First-principles data

## Ba-Ir-Al compound BaIr2Al3 (Cmcm)
r²SCAN results
optical reflectivity R at 450 nm: 44 %
optical reflectivity R at 550 nm: 44 %
optical reflectivity R at 633 nm: 51 %
optical reflectivity R at 650 nm: 52 %